Computed values

* alpha-Al2O3 (space group R-3c), C on Al's site next to Y on Al's site, charge -1: r2SCAN q$_{Bader}$(Al) for one atom 3.6 Å from the defect center 2.50 e, q$_{Bader}$(O) for one atom 3.8 Å from the defect center -1.67 e, q$_{Bader}$(O) for one atom 3.9 Å from the defect center -1.62 e, q$_{Bader}$(O) for one atom 4.3 Å from the defect center -1.67 e